## ordered MoSe₀.₇₅S₁.₂₅ in Cm, Sc substitutional on Mo (site 2 of 4), 25% Sc substitution
rSCAN results
net μ_spin per cell: 1.064 μB
largest local magnetic moment (spin contribution): 0.672 μB

## Co2NiCu in I4/mmm, (100) surface, 5.1 Å film
PBEsol results
specific surface energy: 2.58 J/m²

## YAl₂N₃ in Cmc2₁
HSE06@PBE results
theoretical minimum vertical band gap: 3.762 eV

## AuCuSn₂ in P3m1, Zn substitutional on Cu (site 3 of 3), on 1 of 9 sublattice sites
PBEsol results
substitution energy: 0.11 eV

## TiMoN(110) in Imma, d_slab = 4.5 Å
PBEsol results
mean nearest-neighbor separation: 1.952 Å
film thickness (nucleus to nucleus): 2.981 Å
minimum atomic pair distance r_min: 1.878 Å

## ordered In₀.₅Ga₀.₅N(010) in Cm, d_slab = 5.1 Å
SevenNet-l3i5 (machine-learned potential) results
specific surface energy: 1.28 J/m²

## t-hafnium oxide(100), d_slab = 9.0 Å
r²SCAN results
IP: 5.29 eV

## Ta₃CN₂(010) in Amm2, d_slab = 18.3 Å
PBEsol results
specific surface energy: 3.48 J/m²